DFT results

With TM, we obtain for RbCdP [P4/nmm] an E_f of -0.36 eV/atom.
Calculations on Li4AgCl5 [R3m] with PBEsol yield an E_f of -1.57 eV/atom.
Calculations on Pd2AlSn3 [Pn-3m] with vdW-DF-cx (remark: doubtful: it includes the strain energy of another functional's geometry) yield an E_f of -0.38 eV/atom.
With MACE-MPA-0 (machine-learned potential), we obtain for Ta3Pd [Pm-3n] an E_f of -0.16 eV/atom.
Calculations on Ag2ZnSiS2Te2 [C2] with HSE06 yield an E_f of -0.41 eV/atom.
With PET-MAD-S 1.6 (machine-learned potential), we obtain for Mg3In2 [P-3m1] an E_f of -0.04 eV/atom.
Calculations on HfSi3C4 [P-4m2] with HSE06 yield an E_f of -0.14 eV/atom.
Calculations on Ge2Bi2S5 [P-3m1] with revTPSS (remark: doubtful: it includes the strain energy of another functional's geometry) yield an E_f of -0.31 eV/atom.
With WC, we obtain for Zr4GaSi [I422] an E_f of -0.66 eV/atom.
With r2SCAN, we obtain for Tl5P3S3 [Pmm2] an E_f of 0.01 eV/atom.
With HSE06, we obtain for Co3Ag2Ni3 [P3m1] an E_f of 0.07 eV/atom.
With r2SCAN, we obtain for Nb3Ru [Immm] an E_f of -0.23 eV/atom.
With r2SCAN, we obtain for CsAgCdO2 [C2/m] an E_f of -0.92 eV/atom.
Calculations on WIr2In [P4/mmm] with HSE06 yield an E_f of -0.28 eV/atom.
Calculations on Ca2MoCuN2 [Pmmm] with PBEsol (remark: doubtful: it relaxed to a cell whose proportions differ from the given one's by over 8%) yield an E_f of -0.31 eV/atom.
Calculations on Ge7SSe5Te [R3m] with r2SCAN (remark: doubtful: it relaxed to a cell whose proportions differ from the given one's by over 8%) yield an E_f of -0.14 eV/atom.
Calculations on ordered Sc0.375In0.375Al0.25N [P2/m] with r²SCAN+D3(BJ) yield an E_f of -1.10 eV/atom.
Calculations on AsP3Te6 [Cm] with PET-MAD-S 1.6+D3(BJ) (machine-learned potential) yield an E_f of 0.09 eV/atom.
Calculations on LiIrSe2 [P-3m1] with MS2 (remark: doubtful: it includes the strain energy of another functional's geometry) yield an E_f of -0.64 eV/atom.
Calculations on ordered HgSe0.8Te0.2 [R3m] with PBEsol yield an E_f of -0.19 eV/atom.
Calculations on Ba2IrNiO6 [Fm-3m] with SCAN (remark: doubtful: it includes the strain energy of another functional's geometry) yield an E_f of -1.98 eV/atom.
With PBEsol, we obtain for ZnGa2SiP4 [I-42m] an E_f of -0.36 eV/atom.
Calculations on VMoIrAu [Pmmm] with MS-PBEl yield an E_f of -0.18 eV/atom.
With PET-OMat-S (machine-learned potential), we obtain for ordered Ga1.5Al0.5NAs [Fmm2] an E_f of -0.25 eV/atom.